Simulation summary

Compound; Space group; System; Theory; Remark; Result
e⁻ + CH2ClCH2Cl → [CH2Cl]⁻ + CH2Cl (DEA, gas phase); -; parent molecule: 1,2-dichloroethane; PBE0-D3(BJ)//ωB97X-D3(BJ); not checked against measurements; thermochemical threshold energy at 0 K 3.05 eV
Al3Lu; Pm-3m, No. 221; Al_{Lu} defect; LAK + defect scattering theory; not checked against measurements; residual resistivity in the dilute limit 10.4 μΩ cm per at.%
the reaction CH3OH* → CH2OH* + H* on Si-terminated hexagonal MoSi2(10-11); -; -; harmonic transition-state theory on RPBE//rev-vdW-DF2; the surface itself rearranges; log10 of the backward rate constant in s⁻¹ (300 °C, per site at unit coverages) -0.2
Al2O3 (amorphous, 7.2 surface OH per nm²); -; "surface Al atom (bonded to 5 O, and to N of the adsorbate; 1.9 Å below the adsorbate-free surface's top heavy atom) beside intact adsorbed 1,2,4-triazole, adsorbate coverage of 0.90 per nm²"; HSE06 ΔSCF on r²SCAN+rVV10 geometries; "one small patch, and a learned potential made the glass; the surface is metastable, as it has a lower form; its calibration, in a metal, may not carry over"; core-level Al 2p3/2 binding energy (from the vacuum level of the adsorbate-free surface, calibrated to one measured line) 79.67 eV
Ti6O; P-31c, No. 163; at the r2SCAN equilibrium geometry; HSE06 + Boltzmann transport with a constant mean free path; the same calculation in r2SCAN missed its lab check; "apparent carrier density from the size of the mean Hall coefficient at 295 K 2.24 ×10²² cm⁻³; Hall mobility at 295 K per nm of mean free path 1.11 cm²/(V s)"
hydrogen-passivated Si0.5Ge0.5(100)-2×1 surface (one H on each dimer atom); -; "O atom (in OH; bonded to H, and to Si of the surface; one of 2 alike) of reacted H2O2 (split into 2 × OH (on Si)), adsorbate coverage of 0.82 per nm²"; r²SCAN on r²SCAN+rVV10 geometries; "one random arrangement of the alloy; other products may be lower"; "Bader charge of O (ground state) -1.49 e; Bader charge of O (with the core hole, counting its charge) -0.88 e; adsorbate's gain of Bader electrons with the core hole (which overstates the charge transfer) 0.24; range of the initial-state O 1s shifts over the like atoms (highest less lowest) 0.07 eV"
atomic Cl adsorbed on amorphous Si2N2O with 1.7 NH2, 3.4 OH and 3.4 NH per nm²; -; 0.85 adsorbates per nm²; HSE06-D3//r²SCAN+rVV10; "not checked against measurements; one small patch, and a learned potential made the glass; the surface is metastable, as it has a lower form"; "adsorption energy (negative if bound) -1.13 eV; adsorption energy (against half a free Cl2 molecule) 0.18 eV"
SiOCH model surface of methylated a-SiO2 (2.8 Si-CH3/nm², 1.4 OH/nm²); -; "reaction O-H* + Ru(EtCp)2 → O-Ru(EtCp)* + EtCpH (Ru(EtCp)2 = bis(ethylcyclopentadienyl)ruthenium) at a full inhibitor layer of butylphosphonic acid (bound by BuPO3H2 + OH* → PC4H10O3* + H2O; 0.7 per nm²), supercell area of 1.45 nm²"; optB88-vdW//r²SCAN+rVV10; "not checked against measurements; one patch of a glass that a learned potential made; the slab may have a lower form"; "transition-state energy (relative to the separated reactants) 1.33 eV; activation barrier (from the adsorbed state) 2.49 eV; shift of the transition-state energy by the inhibitor (inhibited less uninhibited surface, each at its best site) 0.52 eV; reaction energy (from the separated reactants to the adsorbed products) 0.50 eV; reaction energy (from the separated reactants to the separated products) 2.02 eV"
wurtzite BeO; P63mc; Cu on Be's site; r2SCAN; -; "distance from the Cu atom to its nearest neighbour, O (charge -3) 1.97 Å; displacement of the Cu atom from the lattice site (charge -3) 0.17 Å"
gaseous HfF3(NH3); -; name: amminetrifluorohafnium; ωB97M-V//ωB97X-D3(BJ); not checked against measurements; "vertical ionization energy 6.93 eV; adiabatic ionization energy 5.80 eV; vertical electron affinity 0.50 eV; adiabatic electron affinity 0.68 eV; anion vertical detachment energy 0.86 eV"
cyclo[CH(O)CHCHCHCH] adsorbed on Ru(10-15); -; -; r²SCAN+rVV10//rev-vdW-DF2; the same calculation in rev-vdW-DF2 missed its lab check; formation energy (against H2O(g), CH4(g) and H2(g)) 4.52 eV
bare W(110); -; "reaction HfCl4 → HfCl3* + Cl* at a full inhibitor layer of dichlorodimethylsilane (bound by SiMe2Cl2 → SiC2H6* + 2 Cl*; 2.0 per nm²), 1.48 nm² cell"; rev-vdW-DF2//r²SCAN+rVV10; "not checked against measurements; from a constrained structure, not a true saddle; the inhibitors move aside, over an unknown barrier"; "transition-state energy (relative to the separated reactants) -0.69 eV; activation barrier (from the adsorbed state) 0.25 eV; shift of the transition-state energy by the inhibitor (inhibited less uninhibited surface, each at its best site) 1.93 eV"
adsorbed HI + adsorbed O → adsorbed OH + adsorbed I over Mo(321); -; -; rev-vdW-DF2; this method missed its lab check; activation barrier from the separately adsorbed reactants 0.04 eV
reaction RhH(PF3)4(g) + SiH4(g) → RhSi(s) + 4 PF3(g) + 5/2 H2(g); -; -; CCSD(T) with measured sublimation enthalpies and rev-vdW-DF2's formation energy of the solid; -; reaction enthalpy at 298 K 0.01 eV
a-InGaZnO4 (cooling rate 270 K/ps); -; "O atom (bonded to 2 In and 2 Ga; 2.54 Å from the defect) at an O vacancy holding one H (charge +1; as H on metal; the missing O was bonded to 2 In and 2 Ga; nearest metals Ga at 1.9 Å, In at 2.2 Å, Ga at 2.6 Å, In at 2.8 Å and In at 3.5 Å)"; LAK on r²SCAN geometries; "such values missed their lab check; a learned potential made the glass"; quadrupole coupling C_Q of ¹⁷O 1.64 MHz
gaseous InEt2; -; name: diethylindium; CCSD(T)//ωB97X-D3(BJ); not checked against measurements; "vertical ionization energy 6.57 eV; adiabatic ionization energy 5.70 eV; vertical electron affinity 0.92 eV; adiabatic electron affinity 1.35 eV; anion vertical detachment energy 1.55 eV"